DFT results

Calculations on perovskite SrTiO3 with 1 Sr replaced by La and 1 Ti by Al in a supercell of 8 formula units (one quasi-random cell, stress-free, space group P1, pseudocubic axes a ≤ b ≤ c) with PBEsol (remark: not checked against measurements; the cell is polar, so this may be a frozen ferroelectric's response; omits the quantum motion that keeps real SrTiO3 non-polar; includes local shifts around the defects) yield a polarization estimated from nominal ionic charges of 3.9 μC/cm2.
With PBEsol, we obtain for TiO2:Si (rutile, 1 Si_Ti in 16 f.u.) (stress-free, space group Fmm2, the ideal rutile cell's axes a ≤ b) (remark: not checked against measurements; functionals disagree on whether it's polar; the cell is polar, so this may be a frozen ferroelectric's response; undoped rutile TiO2 comes out much too soft; includes local shifts around the defects) a polarization estimated from nominal ionic charges of 2.5 μC/cm2.
Calculations on a (110) superlattice of perovskite SrTiO3 and BaZrO3 (3 and 1 cation planes in turn, stress-free, space group Pmc21, pseudocubic axes a ≤ b) with r2SCAN+rVV10 (remark: not checked against measurements; the cell is polar, so this may be a frozen ferroelectric's response; omits the quantum motion that keeps real SrTiO3 non-polar) yield a polarization estimated from nominal ionic charges of 19.5 μC/cm2.
Calculations on perovskite CaTiO3 with 2 La for Ca and 2 Sc for Ti in 8 formula units (one quasi-random cell, stress-free, space group P1, pseudocubic axes a ≤ b ≤ c) with PBEsol (remark: not checked against measurements; the perovskite cell's tilts and polarity may come from its cation order; functionals disagree on how polar it is; the cell is polar, so this may be a frozen ferroelectric's response; includes local shifts around the defects) yield a polarization estimated from nominal ionic charges of 8.5 μC/cm2.
Calculations on Ba-substituted perovskite SrTiO3 (1 Ba on Sr sites per 4 formula units) ((001) film at +1% biaxial strain, space group Pm, pseudocubic axes a ≤ b) with LDA (remark: not checked against measurements; for one orientation of the dopants; the cell is polar, so this may be a frozen ferroelectric's response; omits the quantum motion that keeps real SrTiO3 non-polar; includes local shifts around the defects) yield a polarization estimated from nominal ionic charges of 17.6 μC/cm2.
Calculations on anatase TiO2 with 3 Zr for Ti in 8 formula units (one quasi-random cell, stress-free, space group P2, the ideal anatase cell's axes a ≤ b) with PBEsol (remark: not checked against measurements; the cell is polar, so this may be a frozen ferroelectric's response; includes local shifts around the defects) yield a polarization estimated from nominal ionic charges of 2.0 μC/cm2.
With PBEsol, we obtain for rutile TiO2 with 1 Al for Ti and 1 Ta for Ti in 8 formula units (lowest arrangement found, (110) film at -2% biaxial strain, space group Cm, the ideal rutile cell's axes a ≤ b) (remark: not checked against measurements; for one orientation of the dopants; the cell is polar, so this may be a frozen ferroelectric's response; undoped rutile TiO2 comes out much too soft; includes local shifts around the defects) a polarization estimated from nominal ionic charges of 4.7 μC/cm2.
Calculations on oxygen-deficient Al-doped rutile TiO2 (2 Ti-site Al and 1 O vacancy in 16 f.u.) (lowest arrangement found, (110) film at +2% biaxial strain, space group Cm, the ideal rutile cell's axes a ≤ b) with LDA (remark: not checked against measurements; the rutile cell can't hold a distortion that may lower it; for one orientation of the dopants; the cell is polar, so this may be a frozen ferroelectric's response; undoped rutile TiO2 comes out much too soft; includes local shifts around the defects) yield a polarization estimated from nominal ionic charges of 12.6 μC/cm2.
Calculations on perovskite SrTiO3 with 4 Sn for Ti in 8 formula units (one quasi-random cell, stress-free, space group P1, pseudocubic axes a ≤ b ≤ c) with LDA (remark: not checked against measurements; the cell is polar, so this may be a frozen ferroelectric's response; omits the quantum motion that keeps real SrTiO3 non-polar; includes local shifts around the defects) yield a polarization estimated from nominal ionic charges of 4.9 μC/cm2.
With PBEsol, we obtain for rutile TiO2 with 1 Zr for Ti in 8 formula units ((101) film clamped to the lattice of SnO2, space group P1, the ideal rutile cell's axes) (remark: not checked against measurements; for one orientation of the dopants; the cell is polar, so this may be a frozen ferroelectric's response; undoped rutile TiO2 comes out much too soft; includes local shifts around the defects) a polarization estimated from nominal ionic charges of 7.4 μC/cm2.
With LDA, we obtain for TiO2 in the rutile structure with Ti partially replaced by Y and Ta (1 and 1, respectively, in 16 formula units) (lowest arrangement found, stress-free, space group Cm, the ideal rutile cell's axes a ≤ b) (remark: not checked against measurements; the rutile cell can't hold a distortion that may lower it; functionals disagree on how polar it is; the cell is polar, so this may be a frozen ferroelectric's response; undoped rutile TiO2 comes out much too soft; includes local shifts around the defects) a polarization estimated from nominal ionic charges of 3.9 μC/cm2.
With PBEsol, we obtain for Sr4Ti3O10 in the Ruddlesden-Popper structure ((001) film clamped to the lattice of SrRuO3, space group Cmc21, the ideal Ruddlesden-Popper cell's axes a ≤ b) (remark: not checked against measurements; functionals disagree on whether it's polar; the cell is polar, so this may be a frozen ferroelectric's response; its symmetry isn't settled) a polarization estimated from nominal ionic charges of 2.0 μC/cm2.
With PBEsol, we obtain for perovskite SrTiO3 with 1 La for Sr and 1 N for O in 8 formula units (lowest arrangement found, stress-free, space group P1, pseudocubic axes a ≤ b ≤ c) (remark: not checked against measurements; functionals disagree on whether it's polar; the cell is polar, so this may be a frozen ferroelectric's response; omits the quantum motion that keeps real SrTiO3 non-polar; includes local shifts around the defects) a polarization estimated from nominal ionic charges of 9.6 μC/cm2.
Calculations on perovskite-phase RbTaO3 (stress-free, space group Amm2, pseudocubic axes a ≤ b ≤ c) with r2SCAN+rVV10 (remark: not checked against measurements; functionals disagree on whether it's polar; the cell is polar, so this may be a frozen ferroelectric's response; one mode may be slightly unstable; the soft mode is very sensitive to the pseudopotentials) yield a polarization estimated from nominal ionic charges of 12.6 μC/cm2.
With LDA, we obtain for oxygen-deficient Al-doped rutile TiO2 (2 Ti-site Al and 1 O vacancy in 16 f.u.) (lowest arrangement found, (101) film strained 50% of the way to the lattice of MoO2, space group P1, the ideal rutile cell's axes) (remark: not checked against measurements; the rutile cell can't hold a distortion that may lower it; for one orientation of the dopants; the cell is polar, so this may be a frozen ferroelectric's response; undoped rutile TiO2 comes out much too soft; includes local shifts around the defects) a polarization estimated from nominal ionic charges of 8.2 μC/cm2.
With PBEsol, we obtain for Hf-substituted perovskite SrTiO3 (5 Hf on Ti sites per 8 formula units) (one quasi-random cell, stress-free, space group P1, pseudocubic axes a ≤ b ≤ c) (remark: not checked against measurements; the cell is polar, so this may be a frozen ferroelectric's response; omits the quantum motion that keeps real SrTiO3 non-polar; includes local shifts around the defects) a polarization estimated from nominal ionic charges of 8.0 μC/cm2.